Relaxed structures from a DFT study of an O vacancy near the interface of nitrided SiO2 on 4H-SiC(11-20)

They can include metastable forms and reference structures, such as a clean host or a free molecule. Learned potentials proposed many of the starting structures, and made any amorphous part.

A periodic cell (C68H4N12O59Si107, charge -1, net moment 1 μB), relaxed in r2SCAN:
250
Lattice="10.6618 0 0 0 10.0772 0 0.2082 1.0451 27.3764" pbc="T T T"
Si 2.63 0.162 0.599
C 2.717 2.123 0.56
Si 0.942 2.873 0.635
Si 8.01 0.392 0.726
Si 9.944 5.378 0.677
Si 6.192 7.807 0.713
C 6.297 9.68 0.7
Si 6.26 2.845 0.78
N 0.87 4.636 0.848
Si 4.581 5.278 0.778
Si 0.93 7.833 0.771
N 1 9.597 0.848
N 7.846 2.143 0.903
N 6.206 4.598 0.894
N 4.618 7.03 0.906
N 10.004 7.128 0.894
C 0.035 2.119 2.129
C 8.928 4.659 2.118
C 3.613 9.651 2.126
Si 0.07 0.23 2.171
Si 5.37 0.254 2.2
C 5.341 2.138 2.241
Si 3.576 2.736 2.203
Si 8.905 2.769 2.174
C 3.576 4.634 2.218
Si 1.813 5.264 2.203
Si 7.158 5.276 2.197
C 1.869 7.145 2.218
C 7.199 7.163 2.151
Si 3.64 7.745 2.211
Si 8.975 7.79 2.18
C 8.957 9.692 2.153
Si 2.714 0.21 3.714
Si 8.064 0.24 3.734
C 2.688 2.11 3.724
C 8.058 2.143 3.744
Si 0.912 2.744 3.723
C 0.929 4.637 3.745
Si 9.815 5.275 3.726
C 9.825 7.176 3.746
Si 6.293 7.79 3.738
C 0.933 9.679 3.737
C 6.28 9.683 3.726
Si 6.265 2.759 3.763
C 6.279 4.653 3.756
Si 4.488 5.266 3.765
C 4.511 7.167 3.766
Si 0.952 7.786 3.757
Si 0.055 0.231 5.285
Si 5.389 0.23 5.276
C 0.044 2.125 5.271
C 5.375 2.126 5.283
Si 3.593 2.742 5.278
Si 8.932 2.753 5.288
C 3.598 4.633 5.288
C 8.933 4.643 5.268
Si 1.82 5.265 5.288
Si 7.158 5.275 5.292
C 1.836 7.162 5.287
C 7.17 7.169 5.278
Si 3.616 7.788 5.297
Si 8.945 7.792 5.287
C 3.608 9.677 5.263
C 8.94 9.681 5.272
C 2.71 2.124 6.817
C 8.041 2.129 6.82
Si 0.933 2.749 6.82
Si 6.264 2.752 6.824
C 0.936 4.638 6.821
C 6.268 4.642 6.822
Si 4.49 5.268 6.832
Si 9.823 5.273 6.819
C 4.5 7.165 6.831
C 9.831 7.166 6.816
Si 0.947 7.788 6.828
Si 6.277 7.79 6.826
C 0.942 9.678 6.824
C 6.272 9.678 6.81
Si 2.717 10.307 6.819
Si 8.05 10.311 6.819
C 5.373 2.125 8.347
C 8.939 9.678 8.349
C 10.707 2.126 8.353
Si 3.598 2.75 8.368
Si 8.929 2.751 8.366
C 3.6 4.639 8.361
C 8.932 4.639 8.35
Si 1.824 5.27 8.365
Si 7.158 5.273 8.364
C 1.839 7.165 8.354
C 7.167 7.166 8.358
Si 3.614 7.79 8.378
Si 8.944 7.789 8.36
C 3.605 9.679 8.357
Si 5.384 10.307 8.355
Si 10.715 10.308 8.374
C 2.704 2.127 9.907
C 8.035 2.127 9.896
Si 0.925 2.748 9.904
Si 6.257 2.752 9.888
C 0.931 4.638 9.893
C 6.264 4.64 9.888
Si 4.492 5.273 9.906
Si 9.816 5.271 9.9
C 4.508 7.168 9.914
C 9.842 7.164 9.878
Si 0.957 7.787 9.901
Si 6.286 7.787 9.918
C 0.943 9.677 9.918
C 6.275 9.674 9.878
Si 2.718 10.305 9.914
Si 8.051 10.309 9.897
C 5.363 2.127 11.399
C 10.699 2.125 11.434
C 8.917 4.633 11.432
C 3.604 4.655 11.434
Si 1.82 5.268 11.437
Si 7.142 5.267 11.438
C 1.848 7.173 11.428
C 7.192 7.157 11.434
Si 8.964 7.789 11.425
C 8.935 9.683 11.423
Si 5.389 10.308 11.414
Si 8.914 2.746 11.453
Si 3.585 2.761 11.455
Si 3.65 7.788 11.481
C 3.605 9.683 11.453
Si 10.709 10.303 11.476
C 9.853 7.171 12.947
C 6.286 9.713 12.938
C 2.661 2.141 13.032
C 8.012 2.125 13.005
Si 0.886 2.734 13.006
Si 6.238 2.738 12.955
C 0.915 4.631 12.969
C 6.227 4.599 12.974
Si 4.472 5.284 13.007
Si 9.815 5.283 12.967
Si 0.968 7.787 12.992
Si 2.697 10.331 13.001
Si 8.062 10.315 12.99
C 4.607 7.165 13.051
Si 6.479 7.783 13.09
C 0.944 9.677 13.073
N 2.019 7.108 14.232
N 10.589 2.024 14.316
N 5.218 2.133 14.253
N 3.465 4.622 14.318
N 9.014 9.683 14.323
Si 7.215 5.304 14.416
Si 1.837 5.377 14.429
Si 8.859 7.909 14.421
Si 5.34 10.447 14.355
Si 8.986 2.752 14.511
Si 3.636 2.873 14.466
C 8.972 4.622 14.516
Si 3.596 7.814 14.475
C 3.643 9.681 14.472
Si 10.6 10.357 14.557
H 3.134 10.036 15.379
O 6.315 10.062 15.58
O 0.84 5.2 15.712
H 8.399 2.233 15.766
O 6.408 4.911 15.779
N 9.345 7.158 15.805
Si 9.86 5.582 15.909
O 4.18 7.336 15.92
O 3.146 2.513 16
O 0.456 9.927 16.074
O 4.133 4.686 17.142
Si 5.722 5.047 17.212
Si 6.379 10.013 17.16
Si 3.319 3.319 17.412
O 9.525 4.929 17.392
Si 4.635 7.594 17.441
O 7.764 9.363 17.595
O 6.385 1.423 17.741
O 5.135 9.115 17.666
Si 0.518 9.962 17.701
O 5.835 6.558 17.764
O 0.371 1.427 18.146
O 1.884 3.564 18.084
O 6.392 4.001 18.244
O 1.945 9.425 18.258
O 4.205 2.506 18.518
O 3.426 7.325 18.482
O 10.079 9.134 18.577
Si 5.816 2.566 18.698
Si 0.931 2.648 19.017
Si 9.849 4.983 18.954
Si 8.524 9.263 18.999
O 0.401 6.027 19.288
Si 2.722 8.499 19.335
O 10.325 3.525 19.492
O 7.875 8.005 19.783
O 8.598 5.461 19.894
O 8.266 10.563 19.955
O 3.903 9.319 20.076
O 6.303 2.312 20.206
O 1.82 2.136 20.272
O 1.76 7.89 20.491
Si 0.634 6.762 20.71
Si 8.415 6.836 20.743
Si 7.198 1.188 20.95
O 9.879 7.371 21.225
Si 4.546 9.772 21.476
O 6.13 10.137 21.453
Si 2.346 1.823 21.746
O 3.74 1.031 21.873
O 1.023 5.69 21.876
O 7.446 6.606 22.015
O 8.037 1.947 22.119
O 1.166 0.966 22.472
O 4.298 8.571 22.535
O 2.638 3.16 22.623
O 9.668 4.104 22.644
O 6.989 4.204 22.942
Si 8.314 3.262 23.03
Si 10.834 5.146 23.143
Si 6.834 5.785 23.28
O 5.298 6.295 23.557
Si 4.936 7.872 23.837
O 10.177 6.359 23.961
O 6.389 8.522 24.055
Si 1.018 10.836 24.066
Si 2.305 3.386 24.188
O 1.193 4.539 24.234
O 10.13 10.707 24.438
O 1.908 9.582 24.522
O 8.577 2.775 24.563
O 7.688 5.976 24.656
O 1.639 2.054 24.819
O 8.884 8.25 25.046
O 7.555 10.513 25.015
O 3.591 3.741 25.086
Si 9.096 6.65 25.104
O 4.005 8.214 25.133
Si 8.889 1.324 25.19
Si 7.427 8.923 25.197
Si 2.848 9.165 25.768
Si 4.036 3.986 26.617
O 9.535 6.115 26.57
O 6.902 8.388 26.622
O 3.391 10.484 26.612
O 9.165 1.31 26.777
O 5.589 3.467 26.825
H 0.409 3.608 26.775
O 4.106 5.615 26.843
O 1.884 8.361 26.792
H 5.966 11.072 27.186

A periodic cell (C68H4N12O59Si107, charge -1, net moment 1 μB), relaxed in r2SCAN:
250
Lattice="10.6618 0 0 0 10.0772 0 0.2082 1.0451 27.3764" pbc="T T T"
Si 2.627 0.161 0.597
C 2.716 2.121 0.558
Si 0.94 2.871 0.634
Si 8.009 0.392 0.725
Si 9.942 5.377 0.688
Si 6.189 7.807 0.712
C 6.296 9.681 0.698
Si 6.26 2.844 0.78
N 0.868 4.634 0.848
Si 4.581 5.276 0.776
Si 0.929 7.832 0.77
N 0.998 9.595 0.845
N 7.846 2.143 0.902
N 6.205 4.596 0.892
N 4.615 7.029 0.902
N 10.003 7.128 0.895
C 0.033 2.117 2.127
C 8.927 4.657 2.123
C 7.198 7.161 2.147
C 3.611 9.649 2.122
Si 0.068 0.228 2.169
Si 5.368 0.253 2.199
C 5.34 2.136 2.239
Si 3.575 2.735 2.201
Si 8.904 2.767 2.174
C 3.575 4.631 2.215
Si 1.812 5.262 2.202
Si 7.157 5.274 2.197
C 1.867 7.143 2.215
Si 3.638 7.742 2.207
Si 8.972 7.789 2.18
C 8.955 9.691 2.151
Si 2.712 0.207 3.71
Si 8.062 0.237 3.733
C 2.686 2.107 3.72
C 8.056 2.14 3.743
Si 0.91 2.741 3.721
C 0.927 4.634 3.743
Si 9.814 5.272 3.728
C 9.823 7.173 3.744
Si 6.291 7.788 3.733
C 0.931 9.676 3.734
C 6.278 9.68 3.722
Si 6.263 2.756 3.761
C 6.277 4.65 3.754
Si 4.487 5.263 3.761
C 4.51 7.164 3.761
Si 0.95 7.782 3.754
Si 0.053 0.227 5.282
Si 5.387 0.227 5.272
C 0.042 2.121 5.267
C 5.373 2.122 5.28
Si 3.592 2.739 5.274
Si 8.93 2.749 5.286
C 3.597 4.629 5.284
C 8.932 4.639 5.268
Si 1.819 5.261 5.285
Si 7.157 5.271 5.29
C 1.834 7.158 5.282
C 7.168 7.166 5.27
Si 3.613 7.784 5.291
Si 8.943 7.788 5.286
C 3.606 9.673 5.257
C 8.938 9.677 5.269
C 2.708 2.12 6.812
C 8.04 2.124 6.816
Si 0.932 2.744 6.815
Si 6.263 2.748 6.822
C 0.935 4.632 6.817
C 6.267 4.637 6.82
Si 4.49 5.264 6.826
Si 9.823 5.268 6.819
C 4.497 7.16 6.822
C 9.829 7.161 6.814
Si 0.943 7.783 6.823
Si 6.274 7.786 6.815
C 0.94 9.672 6.818
C 6.27 9.674 6.804
Si 2.715 10.303 6.814
Si 8.048 10.307 6.816
C 5.372 2.123 8.344
C 10.706 2.118 8.346
C 1.833 7.159 8.348
C 7.164 7.161 8.34
C 3.603 9.674 8.35
C 8.937 9.672 8.345
Si 5.381 10.305 8.349
Si 3.597 2.745 8.363
Si 8.929 2.745 8.362
C 3.6 4.633 8.354
C 8.933 4.633 8.351
Si 1.823 5.264 8.361
Si 7.159 5.268 8.362
Si 3.608 7.784 8.366
Si 8.942 7.782 8.36
Si 10.712 10.301 8.37
C 2.703 2.119 9.9
C 8.036 2.119 9.889
Si 0.923 2.739 9.897
Si 6.26 2.748 9.886
C 0.933 4.627 9.888
C 6.269 4.636 9.892
Si 4.495 5.266 9.895
Si 9.817 5.265 9.905
C 4.505 7.162 9.896
C 9.83 7.157 9.883
Si 0.944 7.777 9.896
Si 6.285 7.784 9.89
C 0.94 9.668 9.912
C 6.272 9.672 9.87
Si 2.714 10.299 9.906
Si 8.052 10.299 9.895
C 5.369 2.129 11.405
C 10.697 2.111 11.422
Si 3.585 2.748 11.448
Si 8.911 2.737 11.446
C 3.613 4.64 11.423
C 8.926 4.628 11.441
Si 1.825 5.256 11.426
Si 7.154 5.272 11.443
C 1.843 7.159 11.412
C 7.174 7.165 11.409
Si 3.621 7.781 11.448
C 3.603 9.679 11.444
C 8.935 9.667 11.419
Si 5.392 10.303 11.41
Si 8.967 7.773 11.463
Si 10.706 10.287 11.474
C 6.285 9.67 12.939
C 2.658 2.124 13.027
C 7.996 2.102 12.98
Si 0.881 2.708 12.993
Si 6.246 2.758 12.959
C 0.928 4.607 12.965
C 6.267 4.642 13.012
Si 4.491 5.274 12.985
Si 9.842 5.292 12.976
C 4.544 7.156 13.003
C 9.876 7.153 12.966
Si 0.961 7.758 12.982
Si 6.329 7.769 12.988
Si 2.692 10.314 12.997
Si 8.067 10.278 12.99
C 0.944 9.654 13.069
N 5.221 2.119 14.236
N 2.003 7.072 14.241
N 10.56 1.991 14.284
N 3.507 4.603 14.293
N 7.287 7.109 14.278
N 8.986 9.641 14.317
Si 1.892 5.337 14.395
Si 5.343 10.432 14.352
Si 8.953 2.709 14.488
Si 3.646 2.854 14.451
C 8.985 4.615 14.518
Si 7.252 5.384 14.473
Si 3.575 7.797 14.467
C 3.643 9.664 14.47
Si 10.562 10.318 14.541
Si 8.988 7.791 14.702
H 3.131 10.022 15.373
O 6.327 10.104 15.583
H 8.325 2.197 15.725
O 1.016 5.02 15.742
O 6.469 4.883 15.81
O 4.155 7.306 15.91
O 3.153 2.506 15.989
Si 10.104 4.609 16.035
O 0.443 9.928 16.073
O 4.152 4.676 17.124
Si 5.74 5.041 17.216
Si 6.374 10.009 17.159
Si 3.33 3.316 17.397
O 9.54 5.247 17.441
Si 4.626 7.584 17.423
O 5.118 9.11 17.627
O 7.749 9.338 17.609
Si 0.52 9.971 17.697
O 6.39 1.405 17.781
O 5.831 6.557 17.76
O 1.896 3.571 18.074
O 0.376 1.433 18.153
O 6.396 4.001 18.264
O 1.944 9.432 18.263
O 4.204 2.505 18.513
O 3.426 7.333 18.483
O 10.073 9.146 18.57
Si 5.813 2.566 18.711
Si 0.926 2.671 19.001
Si 9.883 5.078 19.006
Si 8.524 9.291 19.01
Si 2.744 8.52 19.337
O 10.309 3.568 19.414
O 0.466 6.057 19.375
O 7.896 8.047 19.831
O 8.267 10.603 19.948
O 8.64 5.519 19.959
O 3.941 9.341 20.054
O 6.289 2.333 20.227
O 1.787 2.185 20.284
O 1.804 7.942 20.532
Si 0.68 6.82 20.782
Si 8.452 6.898 20.802
Si 7.202 1.216 20.957
O 9.918 7.437 21.272
Si 4.554 9.799 21.468
O 6.141 10.162 21.468
Si 2.334 1.844 21.744
O 3.733 1.056 21.844
O 1.058 5.749 21.949
O 8.053 1.976 22.117
O 7.481 6.659 22.067
O 1.167 0.971 22.47
O 4.296 8.6 22.528
O 2.623 3.174 22.632
O 9.7 4.116 22.652
O 7.015 4.237 22.936
Si 8.334 3.287 23.032
Si 0.187 5.164 23.184
Si 6.839 5.811 23.298
O 5.297 6.314 23.544
Si 4.931 7.891 23.828
O 10.161 6.362 23.993
O 6.383 8.541 24.053
Si 1.012 10.84 24.064
Si 2.305 3.389 24.202
O 1.201 4.549 24.275
O 10.122 10.717 24.428
O 1.895 9.582 24.52
O 8.582 2.793 24.565
O 7.667 5.99 24.69
O 1.634 2.054 24.822
O 7.549 10.529 25.012
O 3.601 3.73 25.087
Si 9.079 6.661 25.131
O 3.996 8.219 25.123
O 8.876 8.263 25.054
Si 8.887 1.336 25.189
Si 7.42 8.94 25.197
Si 2.84 9.167 25.765
Si 4.038 3.982 26.619
O 9.519 6.117 26.589
O 6.891 8.397 26.617
O 3.386 10.485 26.607
O 9.165 1.312 26.774
O 5.592 3.464 26.825
H 0.405 3.607 26.775
O 4.108 5.611 26.839
O 1.88 8.359 26.789
H 5.964 11.072 27.184

A periodic cell (C68H4N12O59Si107, charge -2), relaxed in r2SCAN:
250
Lattice="10.6618 0 0 0 10.0772 0 0.2082 1.0451 27.3764" pbc="T T T"
Si 2.628 0.158 0.6
C 2.715 2.119 0.56
Si 0.938 2.869 0.637
Si 8.009 0.391 0.727
Si 9.941 5.374 0.691
Si 6.189 7.805 0.715
C 6.296 9.679 0.7
Si 6.259 2.842 0.784
N 0.868 4.632 0.848
Si 4.58 5.274 0.78
Si 0.93 7.828 0.772
N 0.998 9.592 0.844
N 7.845 2.141 0.902
N 6.205 4.594 0.893
N 4.615 7.026 0.903
N 10.003 7.126 0.895
C 0.032 2.115 2.126
C 8.926 4.655 2.123
C 7.198 7.159 2.147
C 3.611 9.646 2.122
Si 0.068 0.225 2.172
Si 5.368 0.251 2.202
C 5.339 2.134 2.24
Si 3.574 2.732 2.205
Si 8.902 2.765 2.177
C 3.575 4.629 2.216
Si 1.811 5.26 2.206
Si 7.156 5.271 2.2
C 1.868 7.141 2.215
Si 3.638 7.74 2.211
Si 8.973 7.787 2.183
C 8.955 9.688 2.151
Si 2.711 0.205 3.714
Si 8.061 0.235 3.737
C 2.685 2.104 3.721
C 8.055 2.138 3.742
Si 0.909 2.739 3.724
C 0.927 4.632 3.742
Si 9.813 5.27 3.732
C 9.822 7.171 3.744
Si 6.291 7.785 3.738
C 0.93 9.673 3.733
C 6.278 9.678 3.723
Si 6.262 2.754 3.765
C 6.277 4.648 3.754
Si 4.486 5.261 3.766
C 4.51 7.162 3.761
Si 0.95 7.78 3.758
Si 0.052 0.225 5.286
Si 5.386 0.225 5.277
C 0.041 2.119 5.265
C 5.372 2.12 5.28
Si 3.591 2.736 5.279
Si 8.929 2.747 5.29
C 3.596 4.626 5.284
C 8.931 4.637 5.266
Si 1.818 5.258 5.29
Si 7.156 5.269 5.295
C 1.834 7.156 5.281
C 7.168 7.163 5.27
Si 3.613 7.782 5.296
Si 8.943 7.786 5.291
C 3.606 9.671 5.257
C 8.937 9.674 5.268
C 2.707 2.117 6.811
C 8.039 2.122 6.814
Si 0.93 2.742 6.819
Si 6.262 2.746 6.827
C 0.934 4.63 6.815
C 6.266 4.635 6.819
Si 4.489 5.261 6.832
Si 9.821 5.266 6.824
C 4.496 7.158 6.822
C 9.828 7.159 6.813
Si 0.942 7.78 6.829
Si 6.273 7.783 6.822
C 0.939 9.669 6.817
C 6.269 9.672 6.804
Si 2.714 10.3 6.819
Si 8.047 10.305 6.822
C 5.371 2.12 8.343
C 10.704 2.116 8.341
C 8.932 4.632 8.346
C 1.832 7.156 8.348
C 7.163 7.158 8.34
C 3.602 9.671 8.349
C 8.936 9.67 8.344
Si 3.596 2.742 8.369
Si 8.927 2.743 8.368
C 3.599 4.631 8.352
Si 1.821 5.262 8.367
Si 7.159 5.265 8.368
Si 3.607 7.781 8.373
Si 8.941 7.78 8.368
Si 5.38 10.303 8.356
Si 10.711 10.299 8.376
C 2.702 2.116 9.898
C 8.036 2.118 9.887
Si 0.92 2.738 9.899
Si 6.262 2.746 9.893
C 0.931 4.625 9.884
C 6.268 4.634 9.889
Si 4.493 5.262 9.902
Si 9.814 5.261 9.913
C 4.504 7.16 9.897
C 9.828 7.154 9.882
Si 0.94 7.773 9.903
Si 6.285 7.781 9.899
C 0.939 9.664 9.91
C 6.271 9.67 9.87
Si 2.712 10.297 9.912
Si 8.052 10.299 9.903
C 5.369 2.128 11.406
C 10.696 2.108 11.411
C 3.608 4.637 11.421
C 8.926 4.627 11.433
Si 1.817 5.249 11.436
C 1.841 7.153 11.411
C 7.172 7.163 11.412
C 3.603 9.675 11.442
C 8.933 9.666 11.419
Si 5.392 10.304 11.416
Si 3.586 2.746 11.454
Si 8.909 2.738 11.462
Si 7.156 5.267 11.451
Si 3.617 7.776 11.456
Si 8.966 7.772 11.476
Si 10.703 10.285 11.481
C 6.285 9.672 12.937
C 2.656 2.119 13.023
C 8.011 2.114 12.992
Si 0.873 2.703 12.992
Si 6.266 2.759 12.968
C 0.92 4.601 12.962
C 6.26 4.642 13.006
Si 4.489 5.268 12.989
Si 9.823 5.286 13.003
C 4.539 7.153 13.005
C 9.874 7.151 12.966
Si 0.955 7.746 12.99
Si 6.328 7.77 12.997
Si 2.686 10.309 12.998
Si 8.068 10.303 12.995
C 0.944 9.641 13.065
N 10.557 1.959 14.246
N 5.22 2.113 14.232
N 1.995 7.057 14.245
N 3.505 4.596 14.289
N 7.275 7.118 14.285
N 8.979 9.646 14.311
Si 5.339 10.43 14.348
Si 3.647 2.853 14.447
Si 1.869 5.313 14.418
C 8.978 4.641 14.516
Si 7.278 5.382 14.462
Si 3.562 7.786 14.47
C 3.639 9.657 14.468
Si 10.554 10.314 14.531
Si 8.985 2.745 14.588
Si 8.979 7.804 14.722
H 3.127 10.02 15.37
O 6.311 10.09 15.586
H 8.195 2.127 15.669
O 1.026 4.951 15.747
O 6.451 4.886 15.786
O 4.139 7.309 15.922
O 3.166 2.498 15.991
Si 10.13 4.342 16.121
O 0.438 9.932 16.073
O 4.158 4.678 17.128
Si 5.748 5.039 17.196
Si 6.372 9.999 17.159
Si 3.334 3.318 17.389
O 9.577 5.283 17.425
Si 4.63 7.574 17.427
O 5.12 9.101 17.643
O 7.745 9.327 17.612
Si 0.52 9.957 17.691
O 6.397 1.389 17.793
O 5.841 6.552 17.755
O 1.912 3.569 18.087
O 0.396 1.401 18.198
O 6.406 3.998 18.248
O 1.942 9.392 18.247
O 4.213 2.504 18.507
O 3.451 7.318 18.513
O 10.073 9.133 18.573
Si 5.82 2.568 18.698
Si 0.92 2.678 18.993
Si 9.893 5.087 18.973
Si 8.526 9.286 19.006
Si 2.745 8.509 19.336
O 10.316 3.579 19.426
O 0.483 6.053 19.391
O 7.899 8.054 19.848
O 8.271 10.601 19.947
O 8.657 5.522 19.96
O 3.926 9.36 20.055
O 6.297 2.345 20.221
O 1.788 2.205 20.291
O 1.815 7.943 20.547
Si 0.689 6.818 20.787
Si 8.466 6.894 20.798
Si 7.204 1.222 20.943
O 9.928 7.435 21.286
Si 4.551 9.811 21.461
O 6.137 10.175 21.464
Si 2.333 1.854 21.741
O 3.731 1.064 21.859
O 1.071 5.758 21.97
O 8.053 1.976 22.116
O 7.495 6.658 22.07
O 1.167 0.98 22.474
O 4.3 8.608 22.524
O 2.622 3.179 22.642
O 9.703 4.118 22.66
O 7.017 4.237 22.941
Si 8.336 3.286 23.027
Si 0.19 5.166 23.189
Si 6.845 5.813 23.294
O 5.301 6.319 23.538
Si 4.933 7.896 23.82
O 10.162 6.36 24.005
O 6.383 8.544 24.054
Si 1.013 10.842 24.064
Si 2.301 3.389 24.208
O 1.195 4.546 24.29
O 10.124 10.715 24.433
O 1.894 9.582 24.522
O 8.582 2.791 24.563
O 7.663 5.992 24.694
O 1.634 2.052 24.83
O 7.55 10.528 25.015
O 3.6 3.729 25.092
Si 9.075 6.659 25.135
O 3.997 8.22 25.118
O 8.875 8.262 25.061
Si 8.887 1.337 25.189
Si 7.419 8.939 25.199
Si 2.841 9.166 25.763
Si 4.037 3.981 26.623
O 9.513 6.115 26.594
O 6.888 8.397 26.617
O 3.387 10.483 26.607
O 9.164 1.314 26.775
O 5.591 3.463 26.827
H 0.404 3.606 26.778
O 4.107 5.61 26.842
O 1.882 8.358 26.788
H 5.964 11.069 27.186

A periodic cell (C68H4N12O59Si107), relaxed in r2SCAN:
250
Lattice="10.6618 0 0 0 10.0772 0 0.2082 1.0451 27.3764" pbc="T T T"
Si 2.628 0.158 0.599
C 2.718 2.117 0.56
Si 0.942 2.866 0.635
Si 8.013 0.386 0.727
Si 9.945 5.372 0.679
Si 6.193 7.801 0.71
C 6.299 9.674 0.702
Si 6.262 2.837 0.781
N 0.87 4.629 0.85
Si 4.583 5.271 0.776
Si 0.928 7.828 0.77
N 7.848 2.136 0.908
N 6.207 4.59 0.895
N 4.619 7.023 0.905
N 10.004 7.122 0.899
N 0.999 9.591 0.852
C 0.036 2.112 2.132
C 8.929 4.651 2.122
C 3.614 9.643 2.126
Si 0.07 0.223 2.172
Si 5.372 0.247 2.2
C 5.342 2.13 2.244
Si 3.578 2.729 2.201
Si 8.907 2.761 2.175
C 3.578 4.626 2.217
Si 1.814 5.257 2.201
Si 7.16 5.268 2.196
C 1.869 7.138 2.216
C 7.2 7.155 2.151
Si 3.641 7.737 2.206
Si 8.974 7.783 2.181
C 8.957 9.684 2.158
Si 2.716 0.201 3.711
Si 8.065 0.23 3.735
C 2.69 2.1 3.726
Si 0.914 2.734 3.722
C 0.93 4.627 3.746
Si 9.817 5.265 3.725
C 9.826 7.166 3.749
Si 6.294 7.781 3.732
C 0.934 9.669 3.74
C 6.282 9.673 3.728
C 8.06 2.133 3.75
Si 6.267 2.749 3.763
C 6.28 4.643 3.757
Si 4.49 5.257 3.76
C 4.512 7.158 3.764
Si 0.953 7.776 3.753
Si 0.057 0.22 5.284
Si 5.391 0.22 5.274
C 0.047 2.114 5.276
C 5.378 2.115 5.289
Si 3.596 2.731 5.275
Si 8.935 2.742 5.29
C 3.6 4.621 5.289
C 8.935 4.632 5.272
Si 1.823 5.253 5.284
Si 7.16 5.264 5.289
C 1.838 7.151 5.286
C 7.171 7.158 5.275
Si 3.617 7.777 5.29
Si 8.946 7.781 5.286
C 3.611 9.666 5.264
C 8.942 9.669 5.279
C 2.714 2.112 6.821
C 8.046 2.116 6.83
Si 0.937 2.736 6.818
Si 6.268 2.74 6.824
C 0.938 4.624 6.822
C 6.271 4.629 6.825
Si 4.493 5.256 6.825
Si 9.826 5.259 6.815
C 4.501 7.152 6.827
C 9.833 7.153 6.821
Si 0.948 7.776 6.82
Si 6.278 7.778 6.814
C 0.945 9.665 6.827
C 6.275 9.666 6.814
Si 2.72 10.295 6.815
Si 8.053 10.298 6.821
C 7.17 7.152 8.347
C 5.379 2.114 8.357
C 10.712 2.11 8.36
Si 3.603 2.736 8.366
Si 8.935 2.734 8.37
C 3.604 4.625 8.361
C 8.936 4.623 8.354
Si 1.827 5.255 8.358
Si 7.161 5.258 8.358
C 1.838 7.15 8.351
Si 3.614 7.776 8.364
Si 8.946 7.774 8.357
C 3.61 9.666 8.36
C 8.944 9.664 8.362
Si 5.388 10.297 8.352
Si 10.72 10.294 8.373
C 2.712 2.111 9.914
C 8.043 2.108 9.914
Si 0.931 2.729 9.905
Si 6.266 2.737 9.893
C 0.935 4.618 9.895
C 6.27 4.627 9.895
Si 9.82 5.249 9.894
Si 4.496 5.257 9.896
C 9.839 7.145 9.889
C 4.512 7.154 9.9
Si 0.956 7.77 9.887
Si 6.289 7.776 9.887
C 0.948 9.66 9.923
C 6.28 9.663 9.883
Si 2.725 10.292 9.91
Si 8.058 10.292 9.907
C 5.384 2.12 11.425
C 10.704 2.103 11.444
C 3.615 4.631 11.433
C 8.918 4.609 11.434
Si 1.83 5.241 11.426
Si 7.147 5.259 11.433
C 1.855 7.149 11.406
C 7.182 7.156 11.418
Si 3.636 7.775 11.444
Si 8.969 7.772 11.432
Si 5.405 10.296 11.418
Si 3.594 2.739 11.457
Si 8.919 2.715 11.468
C 3.616 9.671 11.456
C 8.944 9.663 11.452
Si 10.72 10.284 11.478
Si 9.84 5.249 12.936
C 9.905 7.133 12.946
C 2.668 2.12 13.04
Si 0.892 2.692 13.015
Si 6.253 2.742 12.982
C 0.927 4.595 12.975
C 6.252 4.63 13.006
Si 4.471 5.266 12.996
C 4.561 7.148 13.008
Si 1.001 7.771 12.955
Si 6.331 7.771 12.983
C 6.3 9.666 12.962
Si 2.712 10.314 13.006
Si 8.084 10.254 13.036
C 8.025 2.095 13.058
C 0.957 9.655 13.076
N 2.02 7.102 14.221
N 10.58 1.974 14.336
N 5.22 2.124 14.258
N 3.471 4.61 14.316
N 7.327 7.097 14.282
Si 7.223 5.343 14.447
Si 1.86 5.372 14.405
N 9.031 9.517 14.373
Si 5.353 10.439 14.376
Si 3.638 2.856 14.47
C 8.979 4.658 14.52
Si 8.984 7.71 14.497
Si 3.598 7.803 14.465
C 3.658 9.666 14.484
Si 9.002 2.753 14.553
Si 10.604 10.291 14.572
H 3.144 10.015 15.389
O 6.361 10.122 15.589
O 0.839 5.272 15.703
H 8.425 2.272 15.828
O 6.452 4.889 15.795
Si 9.895 5.7 15.81
O 4.188 7.281 15.885
O 3.147 2.499 16.001
O 0.456 9.846 16.092
O 4.152 4.67 17.117
Si 5.736 5.028 17.216
Si 6.38 10 17.17
O 9.434 5.388 17.346
Si 3.325 3.316 17.41
Si 4.628 7.564 17.409
O 5.122 9.089 17.598
O 7.766 9.334 17.605
Si 0.538 9.97 17.725
O 6.363 1.383 17.81
O 5.837 6.544 17.756
O 1.88 3.602 18.04
O 0.39 1.45 18.09
O 6.401 3.978 18.24
O 1.955 9.441 18.301
O 3.396 7.306 18.423
O 4.189 2.514 18.535
O 10.072 9.16 18.582
Si 5.801 2.561 18.73
Si 0.874 2.718 18.947
Si 9.814 5.134 18.9
Si 8.518 9.312 19.028
O 10.21 3.599 19.215
O 0.421 6.067 19.302
Si 2.752 8.475 19.335
O 7.876 8.074 19.839
O 8.591 5.546 19.888
O 8.255 10.63 19.944
O 3.992 9.227 20.042
O 6.286 2.356 20.241
O 1.663 2.274 20.286
O 1.801 7.887 20.508
Si 0.654 6.784 20.74
Si 8.425 6.896 20.785
Si 7.188 1.227 20.971
O 9.903 7.415 21.238
Si 4.54 9.79 21.447
O 6.122 10.173 21.459
O 3.682 1.055 21.681
Si 2.293 1.863 21.704
O 1.02 5.694 21.887
O 7.466 6.641 22.048
O 8.036 1.968 22.138
O 1.161 0.97 22.457
O 2.647 3.156 22.619
O 9.674 4.103 22.641
O 4.275 8.647 22.56
O 6.993 4.231 22.947
Si 8.312 3.283 23.05
Si 10.833 5.145 23.159
Si 6.826 5.81 23.297
O 5.288 6.33 23.534
Si 4.928 7.907 23.836
O 10.161 6.353 23.968
O 6.387 8.543 24.052
Si 1.014 10.84 24.055
Si 2.313 3.385 24.186
O 1.202 4.541 24.237
O 10.124 10.724 24.424
O 1.898 9.583 24.514
O 8.575 2.794 24.58
O 7.669 5.994 24.678
O 1.641 2.054 24.808
O 8.884 8.26 25.043
O 7.555 10.526 25.019
O 3.599 3.734 25.083
Si 9.086 6.658 25.115
O 4 8.221 25.137
Si 8.891 1.335 25.195
Si 7.428 8.935 25.196
Si 2.837 9.169 25.764
Si 4.039 3.979 26.616
O 9.53 6.117 26.576
O 6.903 8.39 26.618
O 3.383 10.485 26.609
O 9.172 1.306 26.781
O 5.591 3.459 26.828
H 0.406 3.601 26.777
O 4.108 5.607 26.841
O 1.876 8.36 26.787
H 5.967 11.067 27.188
